First-principles data

formula	symmetry	system	theory	remark	result
Pd6Se	R-3m	-	WC	-	density of states within about 0.2 eV of the Fermi level 0.807 states/eV per atom
ordered AuGaS1.5Te0.5	C2, no. 5	-	PBEsol	without LO-TO splitting	highest zone-center phonon 338 cm⁻¹
V2CoIrSi2	P-4m2	+2% uniaxial strain along [110], other dimensions held	B1WC	-	computed band gap 1.14 eV
PtRh4	I4/m, no. 87	-	PBEsol	-	lowest optical phonon at the zone centre (negative if imaginary) 157.2 cm⁻¹
TiSe2	P42/mnm	-	r2SCAN	-	density of states within about 0.2 eV of the Fermi level 0.131 states/eV per atom
IrRu7	Fm-3m, no. 225	+0.75% shear strain between [110] and [001]	r2SCAN	-	mean distance to the nearest neighbour 2.678 Å; shortest distance from Ir to its first shell of neighbours 2.678 Å; longest distance from Ir to its first shell of neighbours 2.692 Å
Rh2Ni4In7Sn	Pm, no. 6	on the lattice of Rh2Pt4In7Sn	PBEsol	-	density of states within about 0.4 eV of the Fermi level 0.669 states/eV per atom
Mn8Co10NiPd	I4/mmm, no. 139	+1.2% biaxial strain in the (001) plane	PET-OMat-S (machine-learned potential)	-	volume 11.8 Å³ per atom
Mg6PbO8	Fm-3m	-	vdW-DF-cx	-	bulk modulus 120 GPa
TiN2O6F2	P-3m1	-	HSE06+D3	-	electron effective mass 0.97 electron masses
GaAlPAs	Pmm2	at 3 GPa	PBEsol	-	lowest optical phonon at the zone centre (negative if imaginary) 87.15 cm⁻¹; mean electronic relative permittivity 10.15; long-wavelength refractive index (mean over directions) 3.186
Ta2NbRu3	P4/mmm, no. 123	-	PBEsol	-	volume 15.6 Å³ per atom
La3Pd2Ge2	Immm, no. 71	-	r2SCAN+rVV10	-	volume 25.1 Å³ per atom
Mo3Co2NiSi3	P3m1, no. 156	+2% uniaxial strain along [1-100]	PET-OMat-S (machine-learned potential)	-	energy relative to the unstrained cell 1.373 meV/atom; uniaxial stress, positive in tension 1.556 GPa
Mg4NiPd2Ag	R-3m, no. 166	-	PET-OMat-S (machine-learned potential)	-	elastic constant C44 19.90 GPa; Poisson's ratio (Hill average) 0.386; longitudinal speed of sound in a polycrystal 4.264 km/s; transverse speed of sound in a polycrystal 1.835 km/s; elastic Debye temperature 243.8 K
Fe3Co3PdNi5	Pmm2, no. 25	at 8 GPa	PBEsol	-	longest distance from Co to its first shell of neighbours 2.543 Å; change in volume -3.260 %